monoclinic ZrO2 (#14), hydrogen–hydrogen defect pair (H(i)–H(i)), charge +1, spin 1/2, about C1 symmetry, nucleus: H with 1 O at 0.98 Å and 1 Zr at 2.39 Å, part of the defect, 2.39 Å from the atom with the most spin; PBEsol on HSE06 geometries (remark: this charge is never the stable one); ¹H Fermi contact coupling 5.84 MHz; T(¹H) (A∥ = A_iso + 2T) 1.69 MHz; site spin magnetisation (Voronoi-cell integration) 0.010 electrons
alpha-Al2O3 (R-3c), C on Al's site next to interstitial H, charge +1, spin 1/2, about C1 symmetry, nucleus: H with 1 O at 0.98 Å, part of the defect, 2.16 Å from the atom with the most spin; DD-PBE0 on HSE06 geometries (remark: this charge is never the stable one); ¹H Fermi contact coupling 0.15 MHz; T(¹H) (A∥ = A_iso + 2T) 4.05 MHz; site spin magnetisation (Voronoi-cell integration) 0.007 electrons
Si2N2O (Cmc21), vacancy of O next to interstitial H, charge -2, spin 1/2, about C1 symmetry, nucleus: H with 1 Si at 1.56 Å, part of the defect, 1.56 Å from the atom with the most spin; PBEsol on HSE06 geometries; ¹H Fermi contact coupling -17.5 MHz; T(¹H) (A∥ = A_iso + 2T) -3.31 MHz; site spin magnetisation (Voronoi-cell integration) 0.041 electrons
alpha-quartz SiO2, nitrogen–hydrogen defect pair (N(O)–H(i)), charge -1, spin 1/2, about C1 symmetry, nucleus: H with 1 N at 1.08 Å, part of the defect and with the most spin; HSE06 (remark: this charge is never the stable one); ¹H Fermi contact coupling 19.7 MHz; T(¹H) (A∥ = A_iso + 2T) 26.4 MHz; site spin magnetisation (Voronoi-cell integration) 0.277 electrons; s-orbital spin population in the atom's PAW sphere 0.007 electrons; l = 1 component of the spin population in the atom's PAW sphere 0.015 electrons
4H-SiC, hydrogen–hydrogen defect pair (H(i)–H(i)), 4H polytype, charge -1, spin 1/2, about C1 symmetry, nucleus: H with 3 Si at 1.90 to 1.97 Å and 3 C at 2.00 to 2.12 Å, part of the defect and with the most spin; PBEsol on HSE06 geometries (remark: this charge is never the stable one); ¹H Fermi contact coupling 802 MHz; T(¹H) (A∥ = A_iso + 2T) -0.58 MHz; site spin magnetisation (Voronoi-cell integration) 0.383 electrons
diamond cubic Si, tin–hydrogen defect pair (Sn(Si)–H(i)), charge 0, spin 1/2, about C3v symmetry, nucleus: H with 1 Si at 1.56 Å, part of the defect, 4.39 Å from the atom with the most spin; DD-PBE0 on HSE06 geometries (remark: this charge is never the stable one; sensitive to the k-mesh; rough, as it's sensitive to the k-mesh); ¹H Fermi contact coupling 123 MHz; T(¹H) (A∥ = A_iso + 2T) 0.22 MHz
wurtzite AlN, vacancy–hydrogen defect pair (Va(Al)–H(i)), charge -1, spin 1/2, about Cs symmetry, nucleus: H with 1 N at 1.03 Å, part of the defect, 2.65 Å from the atom with the most spin; PBEsol on HSE06 geometries; ¹H Fermi contact coupling 0.12 MHz; T(¹H) (A∥ = A_iso + 2T) 2.41 MHz; site spin magnetisation (Voronoi-cell integration) 0.007 electrons
monoclinic HfO2 (P21/c), interstitial H next to interstitial N, charge -1, spin 1/2, about C1 symmetry, nucleus: H with 1 N at 1.01 Å and 2 Hf at 2.45 to 2.51 Å, part of the defect, 1.01 Å from the atom with the most spin; PBEsol on HSE06 geometries (remark: this charge is never the stable one); ¹H Fermi contact coupling -28.3 MHz; T(¹H) (A∥ = A_iso + 2T) 18.9 MHz; site spin magnetisation (Voronoi-cell integration) 0.023 electrons
hexagonal BN, vacancy–hydrogen defect pair (Va(N)–H(i)), at the measured lattice, charge +1, spin 1/2, about Cs symmetry, nucleus: H with 1 B at 1.22 Å, part of the defect, 2.07 Å from the atom with the most spin; DD-PBE0 on HSE06 geometries (remark: this charge is never the stable one); ¹H Fermi contact coupling 162 MHz; T(¹H) (A∥ = A_iso + 2T) 13.5 MHz; site spin magnetisation (Voronoi-cell integration) 0.128 electrons
monoclinic Ga2O3, iron–hydrogen defect pair (Fe(Ga)–H(i)), charge +1, spin 5/2, on the Ga site with 6 O at a mean 2.00 Å, about Cs symmetry, nucleus: H with 1 O at 1.05 Å, part of the defect, 2.49 Å from the atom with the most spin; DD-PBE0 on HSE06 geometries; ¹H Fermi contact coupling -0.19 MHz; T(¹H) (A∥ = A_iso + 2T) 4.55 MHz; site spin magnetisation (Voronoi-cell integration) 0.002 electrons
hafnon (HfSiO4), nitrogen–hydrogen defect pair (N(O)–H(i)), charge +1, spin 1/2, about C1 symmetry, nucleus: H with 1 N at 1.03 Å and 1 Hf at 2.55 Å, part of the defect, 1.03 Å from the atom with the most spin; HSE06 (remark: this charge is never the stable one); ¹H Fermi contact coupling -46.9 MHz; T(¹H) (A∥ = A_iso + 2T) 25.7 MHz; site spin magnetisation (Voronoi-cell integration) 0.033 electrons; s-orbital spin population in the atom's PAW sphere -0.011 electrons; l = 1 component of the spin population in the atom's PAW sphere 0.005 electrons
beta-Si3N4, aluminum–hydrogen defect pair (Al(Si)–H(i)), charge -1, spin 1/2, about Cs symmetry, nucleus: H with 3 N at 2.37 to 2.51 Å, 1 Al at 2.59 Å and 1 Si at 2.71 Å, part of the defect and with the most spin; PBEsol on HSE06 geometries (remark: this charge is never the stable one); ¹H Fermi contact coupling 1227 MHz; T(¹H) (A∥ = A_iso + 2T) 1.00 MHz; site spin magnetisation (Voronoi-cell integration) 0.751 electrons
InGaZnO4 (#10), vacancy–hydrogen defect pair (Va(Zn)–H(i)), Ga and Zn ordered in rows, charge 0, spin 1/2, about C1 symmetry, nucleus: H with 1 O at 0.98 Å, part of the defect, 2.29 Å from the atom with the most spin; HSE06 (remark: this charge is never the stable one); ¹H Fermi contact coupling 0.08 MHz; T(¹H) (A∥ = A_iso + 2T) 5.04 MHz; site spin magnetisation (Voronoi-cell integration) -0.001 electrons
bixbyite In2O3 (#206), vacancy–hydrogen defect pair (Va(In)–H(i)), charge -1, spin 1/2, on the In site with 6 O at a mean 2.19 Å, about C1 symmetry, nucleus: H with 1 O at 0.98 Å, part of the defect, 3.6 Å from the atom with the most spin; r2SCAN on HSE06 geometries (remark: this charge is never the stable one); ¹H Fermi contact coupling 0.03 MHz; T(¹H) (A∥ = A_iso + 2T) 1.48 MHz; site spin magnetisation (Voronoi-cell integration) -0.001 electrons
alpha-GaN, hydrogen–nitrogen defect pair (H(i)–N(i)), charge +1, spin 1/2, about C1 symmetry, nucleus: H with 1 N at 1.03 Å, part of the defect, 1.92 Å from the atom with the most spin; DD-PBE0 on HSE06 geometries; ¹H Fermi contact coupling -13.5 MHz; T(¹H) (A∥ = A_iso + 2T) 8.54 MHz; site spin magnetisation (Voronoi-cell integration) 0.014 electrons